First-principles data

r²SCAN run on PZT 50/50 [R3m], Cu_Zr (remark: this charge state isn't settled) finished: distance from the Cu atom to its nearest neighbour, O (charge +3) = 1.94 Å, displacement of the Cu atom from the lattice site (charge +3) = 0.36 Å, distance from the Cu atom to its nearest neighbour, O (charge -1) = 1.94 Å, displacement of the Cu atom from the lattice site (charge -1) = 0.12 Å, distance from the Cu atom to its nearest neighbour, O (charge -2) = 1.95 Å, displacement of the Cu atom from the lattice site (charge -2) = 0.21 Å
DD-RSH-CAM run on rutile SnO2 [P42/mnm], interstitial Cu (remark: this charge state isn't settled) finished: distance from the Cu atom to its nearest neighbour, O (charge +3) = 1.84 Å, distance from the Cu atom to its nearest neighbour, O (charge +2) = 1.84 Å
DD-RSH-CAM run on magnesium oxide [Fm-3m], Cu_i finished: distance from the Cu atom to its nearest neighbour, O (charge +2) = 1.79 Å, distance from the Cu atom to its nearest neighbour, O (charge +1) = 1.94 Å, distance from the Cu atom to its nearest neighbour, O (charge 0) = 2.01 Å, distance from the Cu atom to its nearest neighbour, O (charge -1) = 2.13 Å
r²SCAN run on ferroelectric orthorhombic zirconia, Cu_i (remark: this charge state isn't settled) finished: distance from the Cu atom to its nearest neighbour, O (charge -2) = 2.02 Å, distance from the Cu atom to its nearest neighbour, O (charge -3) = 2.01 Å